monoclinic Ba2 La1 O6 Ta1 [C2/m] | mBEEF | average volume per atom 16.2 A^3/atom
hexagonal Nb1 Zr2 [P6/mmm] | HSE | average volume per atom 20.9 A^3/atom